Simulation summary

1T-HfSe2 (P-3m1), +3% biaxial strain in the (0001) plane by optB88-vdW => wavenumber of the lowest-lying optical phonon at the Brillouin zone centre (negative if imaginary) 85.96 1/cm
monoclinic Al2GaP3 (Cm) by DFT (PBE) => cell volume per atom 21 Å3/atom
trigonal ZrTiTaN3 (P3m1) by PET-MAD-S 1.6 (machine-learned potential) => cell volume per atom 11 Å3/atom
monoclinic SrHfRu4Si4 (C2/m), biaxial ε_∥ = -0.8%, (010) plane by DFT (PBEsol) => length of lattice vector a 10.22 Å, lattice parameter b 4.157 Å, c-axis length 8.226 Å, density ρ 8.120 g/cm³, average nearest-neighbor distance 2.465 Å, minimum first-shell distance around Hf 3.057 Å
B2 CoGa (Pm-3m) by r2SCAN meta-GGA => K_0 202 GPa
sinoite (disilicon dinitride oxide), biaxial ε_∥ = -2.4%, (001) plane by DFT (PBE) => strain energy per atom 13.96 meV/atom, average in-plane stress (tensile positive) -7.029 GPa
LiLaSb2O7 (I-4m2), -4.5% biaxial strain in the (001) plane, other dimensions held by DFT-LDA (remark: doubtful) => reciprocal of the direction-averaged inverse hole effective mass 4.453 m0
cubic KRbInNaCl6 (F-43m) by r2SCANh => calculated E_g 4.6 eV
orthorhombic NiAg2Al5 (Pmm2), biaxial ε_∥ = +2.4%, (001) plane by DFT (PBEsol) => mean density of states in a window of roughly ±0.2 eV centred on E_F 0.319 states/eV per atom, average in-plane stress (tensile positive) 3.276 GPa
rhombohedral ordered Si1.5Ge1.5N4 (R3), +4.5% uniaxial deformation along [0001], cell otherwise fixed by DFT (PBEsol) => electron effective mass m* 0.30 m0
tetragonal La2NiSnO6 (P4/mmm) by PET-OMat-S (machine-learned potential) => wavenumber of the lowest-lying optical phonon at the Brillouin zone centre (negative if imaginary) -96.64 1/cm
melilite-type Ba2MgGe2O7 by PET-MAD-S 1.6 (machine-learned potential) => cell volume per atom 16 Å3/atom
monoclinic tantalum pentoxide (Cm), uniaxially strained by +1.6% along [001] by r2SCAN meta-GGA => electron effective mass m* 2.29 m0
hexagonal Pb2CuS3 (P-6) by PET-OMat-S (machine-learned potential) => K_0 34 GPa
monoclinic La4CuInO8 (C2/m) by SevenNet-0 (machine-learned potential) => wavenumber of the lowest-lying optical phonon at the Brillouin zone centre (negative if imaginary) -117.0 1/cm
trigonal Mg3H4O5 (P-3m1), uniaxially strained by +0.8% along [1-100] by PBE+D3(BJ) => reciprocal of the direction-averaged inverse hole effective mass 1.242 m0, strain energy per atom 0.199 meV/atom, uniaxial stress (+ tensile, − compressive) 1.341 GPa